First-principles data

compound; system; theory; remark; result
bare AlN (10-10) substrate; "C atom (in C4F3; bonded to F and 2 C) of reacted hexafluorobutadiene (split into 3 × F (on Al) and C4F3 (on Al and N)), θ = 1.08 nm⁻²"; r2SCAN ΔSCF on r2SCAN+rVV10 geometries; "its lab check passed, but had no case like this; other products may be lower"; core-level C 1s binding energy (from the vacuum level of the adsorbate-free surface, calibrated to one measured line) 291.21 eV
cubic BN; silver on the boron site (Ag_B); DFT-r2SCAN; -; "distance from the Ag atom to its nearest neighbour, N (charge -1) 1.91 Å; displacement of the Ag atom from the lattice site (charge -1) 0.01 Å; distance from the Ag atom to its nearest neighbour, N (charge -2) 1.95 Å; displacement of the Ag atom from the lattice site (charge -2) 0.01 Å"
adsorbate-free Al(111) surface; ordered monolayer of the amine C6H7N (R-NH2 → RNH2*, R = phenyl), coverage 4.15 molecules nm⁻², 2 per surface cell; r2SCAN+rVV10 on rev-vdW-DF2 geometries; "not checked against measurements; a thicker slab binds a little more weakly; not every molecule is bonded to the surface"; reaction energy per molecule (from the uncoated surface and the gas, negative if favourable) -0.91 eV
the gas-phase oxidative addition RhCl(PF3) + PH3 → RhH(PH2)Cl(PF3); -; r2SCAN-D4//ωB97X-D3(BJ); "the same calculation in ωB97M-V missed its lab check on transition metals' reaction enthalpies; a species has a lower, rearranged form"; reaction enthalpy at 298 K -184.7 kJ/mol
the aqueous cleavage of the Si-Ge bond of Si(GeH3)(OH)F-GeH3 (a cluster model of SiGe) by water; 3 further explicit waters, in pure water, associative path; LC-ωPBE-D3(BJ)/SMD//B3LYP-D4; "this method missed its lab check; the change with temperature is unreliable; ωB97M-V's barriers for Ge and SiGe are far above those from measured etch rates"; "log10 of the Eyring rate per bond in s⁻¹ (80 °C, in pure water) -1.1; log10 of the Eyring rate per bond in s⁻¹ (160 °C, in pure water) -0.2"
Si0.5Ge0.5(100)-(2×1), with one Cl on each dimer atom; "etch step (*Si)GeCl3 → *SiCl + GeCl2(g) (GeCl2 leaving; once the site has reacted with 2 HCl), at the Ge that starts bonded to Cl at 2.15, Cl at 2.15, Cl at 2.15 and Si at 2.43 Å, whose 2.15 Å bond breaks, whose 2.43 Å bond breaks, 1.22 nm² cell"; HSE06-D3(BJ)//r2SCAN+rVV10; "r2SCAN+rVV10 missed its lab check on barriers; includes the strain of a crowded layer; may include the relief of strain in an etched pit; one random arrangement of the alloy"; reverse barrier (from the adsorbed products) 1.07 eV
reaction Co(CH3CH(CH3)NCHCNCH(CH3)CH3)(iPr-dad)* → Co(iPr-dad)* + CH3CH(CH3)NCHCNCH(CH3)CH3* on Co/Si-terminated CoSi2(110); iPr-dad: 1,4-diisopropyl-1,4-diazabutadiene; rev-vdW-DF2; this method puts whole depositions too far uphill; reaction energy (each species adsorbed separately) -2.17 eV
fluorinated anatase TiO2(101), with 5.2 terminal F and 5.2 bridging F per nm²; "surface Ti atom (bonded to 2 F and 4 O, and to O of the adsorbate; 1.5 Å below the adsorbate-free surface's top heavy atom) beside intact adsorbed MeOH, coverage 0.86 per nm²"; r2SCAN ΔSCF on r2SCAN+rVV10 geometries; "its lab check passed, but had no case like this; its calibration, in a metal, may not carry over; functionals disagree widely; less sure for a transition metal in a compound"; core-level Ti 2p3/2 binding energy (from the vacuum level of the adsorbate-free surface, calibrated to one measured line) 465.87 eV